DFT results

## MgO, slab model of the (10-10) surface, about 12 Å thick, with Ni for the outermost Mg
r²SCAN results
work function: 5.48 eV